Formula & Case & Functional & Remark & Result \\
\hline
interstitial H in a-InGaZnO4 cooled at a rate of 3 K ps⁻¹ & averaged over sites & DD-PBE0 + transition-state theory with r2SCAN prefactors & a learned potential made the glass; not checked against measurements; only 11 of 32 sites gave a value; in r2SCAN it would probably ionise first at some sites; a larger cell would probably lower r2SCAN's barrier at most sites & log10 of the lowest-barrier hop's rate per second (charge -1, from H on metal to a hydroxyl, at 100 °C) -1.8; log10 of the lowest-barrier hop's rate per second (charge -1, from H on metal to a hydroxyl, at 250 °C) 2.5; log10 of the lowest-barrier hop's rate per second (charge -1, from H on metal to a hydroxyl, at 400 °C) 4.9 \\
H2 molecule at an interstitial site in amorphous InGaZnO with an In:Ga:Zn ratio of 1:3:6 & mean over sites beside voids & HSE06 (relaxed in HSE06) + transition-state theory with r2SCAN prefactors & a learned potential made the glass; not checked against measurements & log10 of the lowest-barrier hop's rate per second (charge 0, from H2 to one H on metal and a hydroxyl, at 100 °C) 5.5; log10 of the lowest-barrier hop's rate per second (charge 0, from H2 to one H on metal and a hydroxyl, at 250 °C) 7.2; log10 of the lowest-barrier hop's rate per second (charge 0, from H2 to one H on metal and a hydroxyl, at 400 °C) 8.1 \\
molecular H2 at an interstitial site in a-In-Zn-O (In:Zn atomic ratio 1:5) & mean over sites beside voids & r2SCAN + transition-state theory & a learned potential made the glass; not checked against measurements & log10 of the lowest-barrier hop's rate per second (charge 0, H2 moves to another place, at 100 °C) 2.4; log10 of the lowest-barrier hop's rate per second (charge 0, H2 moves to another place, at 250 °C) 5.2; log10 of the lowest-barrier hop's rate per second (charge 0, H2 moves to another place, at 400 °C) 6.7 \\
an O vacancy holding one H in amorphous In-Ga oxide (In:Ga = 2:1) & mean over sites & DD-PBE0 + transition-state theory with r2SCAN prefactors & a learned potential made the glass; not checked against measurements; in r2SCAN it would probably ionise first at some sites & log10 of the lowest-barrier hop's rate per second (charge +1, from H on metal to a hydroxyl, at 100 °C) -2.9; log10 of the lowest-barrier hop's rate per second (charge +1, from H on metal to a hydroxyl, at 250 °C) 1.7; log10 of the lowest-barrier hop's rate per second (charge +1, from H on metal to a hydroxyl, at 400 °C) 4.3 \\
molecular H2 at an interstitial site in a-Ga-Zn-O (Ga:Zn atomic ratio 1:1) & mean over sites beside voids & r2SCAN + transition-state theory & a learned potential made the glass; not checked against measurements & log10 of the lowest-barrier hop's rate per second (charge 0, from H2 to one H on metal and a hydroxyl, at 100 °C) 4.0; log10 of the lowest-barrier hop's rate per second (charge 0, from H2 to one H on metal and a hydroxyl, at 250 °C) 6.2; log10 of the lowest-barrier hop's rate per second (charge 0, from H2 to one H on metal and a hydroxyl, at 400 °C) 7.4 \\
an O vacancy holding two H in amorphous In-Ga oxide (In:Ga = 1:5) & mean over sites & HSE06 (relaxed in HSE06) + transition-state theory with r2SCAN prefactors & a learned potential made the glass; not checked against measurements & log10 of the lowest-barrier hop's rate per second (charge 0, from two H on metals to one H on metal and a hydroxyl, at 100 °C) -1.6; log10 of the lowest-barrier hop's rate per second (charge 0, from two H on metals to one H on metal and a hydroxyl, at 250 °C) 2.5; log10 of the lowest-barrier hop's rate per second (charge 0, from two H on metals to one H on metal and a hydroxyl, at 400 °C) 4.9 \\
interstitial H in amorphous In-Zn oxide (In:Zn = 1:2) & mean over sites & HSE06 + transition-state theory with r2SCAN prefactors & a learned potential made the glass; not checked against measurements; only 5 of 28 sites gave a value; in r2SCAN it would probably ionise first at some sites; a larger cell would probably lower r2SCAN's barrier at most sites & log10 of the lowest-barrier hop's rate per second (charge -1, from H on metal to a hydroxyl, at 100 °C) 0.2; log10 of the lowest-barrier hop's rate per second (charge -1, from H on metal to a hydroxyl, at 250 °C) 3.9; log10 of the lowest-barrier hop's rate per second (charge -1, from H on metal to a hydroxyl, at 400 °C) 6.0 \\
interstitial H in amorphous In-Ga-Zn-O with an In:Ga:Zn atomic ratio of 4:2:3 & averaged over sites & r2SCAN + transition-state theory & a learned potential made the glass; not checked against measurements; in r2SCAN it would probably ionise first at some sites & log10 of the lowest-barrier hop's rate per second (charge -1, H moves among the metals, at 100 °C) 3.1; log10 of the lowest-barrier hop's rate per second (charge -1, H moves among the metals, at 250 °C) 5.9; log10 of the lowest-barrier hop's rate per second (charge -1, H moves among the metals, at 400 °C) 7.5 \\
interstitial H in amorphous In-Ga-Zn oxide (In:Ga:Zn = 2:1:3) & mean over sites & DD-PBE0 + transition-state theory with r2SCAN prefactors & a learned potential made the glass; not checked against measurements & log10 of the lowest-barrier hop's rate per second (charge +1, the proton moves to another O, at 100 °C) 6.6; log10 of the lowest-barrier hop's rate per second (charge +1, the proton moves to another O, at 250 °C) 8.2; log10 of the lowest-barrier hop's rate per second (charge +1, the proton moves to another O, at 400 °C) 9.3 \\
O vacancy with two H inside, in amorphous InGaZnO (cation ratio In:Ga:Zn = 3:1:1) & averaged over sites & HSE06 + transition-state theory with r2SCAN prefactors & a learned potential made the glass; not checked against measurements & log10 of the lowest-barrier hop's rate per second (charge 0, H moves among the metals, at 100 °C) 5.1; log10 of the lowest-barrier hop's rate per second (charge 0, H moves among the metals, at 250 °C) 7.3; log10 of the lowest-barrier hop's rate per second (charge 0, H moves among the metals, at 400 °C) 8.6 \\
oxygen vacancy in amorphous In–Ga–Zn–O (In:Ga:Zn = 5:1:3) & averaged over sites & r2SCAN + transition-state theory & a learned potential made the glass; not checked against measurements & log10 of the lowest-barrier hop's rate per second (charge +2, the vacancy moves, at 100 °C) 3.9; log10 of the lowest-barrier hop's rate per second (charge +2, the vacancy moves, at 250 °C) 6.5; log10 of the lowest-barrier hop's rate per second (charge +2, the vacancy moves, at 400 °C) 7.9 \\
an interstitial H2 molecule in amorphous In-Ga-Zn oxide (In:Ga:Zn = 2:3:1) & mean over sites beside voids & DD-PBE0 + transition-state theory with r2SCAN prefactors & a learned potential made the glass; not checked against measurements & log10 of the lowest-barrier hop's rate per second (charge 0, H2 moves to another place, at 100 °C) -1.3; log10 of the lowest-barrier hop's rate per second (charge 0, H2 moves to another place, at 250 °C) 2.7; log10 of the lowest-barrier hop's rate per second (charge 0, H2 moves to another place, at 400 °C) 4.9 \\